Calculations on the lithium nickel hydride LiNi2H4 [Cmcm, orthorhombic] (spin-orbit: if heavy) with linear response in r2SCAN yield an electron-phonon coupling λ of 0.26. With r2SCAN+rVV10, we obtain for Tl2SrPbSi2Te6 [P-31c, trigonal] a magnetic moment of 0.00 μB/atom. With r2SCAN+rVV10, we obtain for the (0001) surface of indium gallium sulfide InGa3S4 [P6_3/mmc, hexagonal] a surface energy of 0.13 J/m2. Calculations on Ba4Sr4PbFe4Hf2O16Br6 [Pmna, orthorhombic] with HSE06 with spin-orbit coupling where it matters, averaged at 300 K, over all directions (remark: without spin-orbit coupling) yield a mean hole mass in HSE06 of 0.35 mₑ. Calculations on the niobium rhodium germanide NbRhGe [F-43m, cubic] (temperature: 300, grain: 20) with r2SCAN+rVV10 yield a lattice thermal conductivity in its best direction at 300 K by the Boltzmann equation in r2SCAN of 36.36 W/(m K), a mean lattice thermal conductivity with one isotope of each element at 300 K by the Boltzmann equation in r2SCAN of 39.53 W/(m K), a share of the heat-carrying phonons' scattering that is by four-phonon collisions at 300 K by the Boltzmann equation in r2SCAN of 4.6 %, a free path beyond which half of the heat is carried at 300 K by the Boltzmann equation in r2SCAN of 70.8 nm, a lattice thermal conductivity along a at 300 K by the Boltzmann equation in r2SCAN of 36.36 W/(m K) and a lattice thermal conductivity along b at 300 K by the Boltzmann equation in r2SCAN of 36.36 W/(m K). With DFT-r2SCAN, we obtain for cubic antiperovskite Mg3PN a magnetic moment of 0.00 μB/atom. Calculations on the intermetallic TiNb2 (11-20) surface [P-3m1, trigonal] with r2SCAN+rVV10 yield a work function of 4.54 eV. Calculations on the thallium radium selenide Tl4RaSe7 [Pmn2_1, orthorhombic] with DFT-HSE06 yield a theoretical band gap of 0.94 eV. Calculations on MnGe2O6 [P4_2/mnm, tetragonal] (temperature: 300, grain: 20) with Boltzmann equation in r2SCAN (remark: without scattering by spins) yield a mean lattice thermal conductivity at 300 K by the Boltzmann equation in r2SCAN of 35.73 W/(m K), a lattice thermal conductivity in its worst direction at 300 K by the Boltzmann equation in r2SCAN of 31.51 W/(m K), a ratio of the best direction's lattice thermal conductivity to the worst's at 300 K by the Boltzmann equation in r2SCAN of 1.40 and a mean lattice thermal conductivity in r2SCAN at 300 K in grains of 20 nm of 10.1 W/(m K). With DFT-r2SCAN, we obtain for the calcium scandium sulfide Ca3Sc2S5 [C2/m, monoclinic] a width of the clear window above the lowest plasmon of 1.73 eV, a width of the hyperbolic range of photon energy of 0.00 eV, a chroma C* of 6, a lightness L* of 34, a redness a* of 5 and a yellowness b* of -3. With DFT-HSE06, we obtain for Fe2Se3S [Pm] a theoretical band gap of 1.59 eV. Calculations on the Zr3BSe2 (0001) surface [P6_3/mmc, hexagonal] with DFT-r2SCAN yield a surface energy of 1.45 J/m2. Calculations on GeSi7C8 [P-3m1] with DFT-r2SCAN yield a formation energy of -0.18 eV/atom. With DFT-r2SCAN, we obtain for Al2SeO6 [P-31m, trigonal] a bulk modulus of 251 GPa. With linear response in r2SCAN, we obtain for CrB-type ScSi [Cmcm] an electron-phonon coupling λ in r2SCAN of 0.24. Calculations on huntite-type YGa3(BO3)4 [R32] with r2SCAN+rVV10 yield a formation energy of -2.65 eV/atom.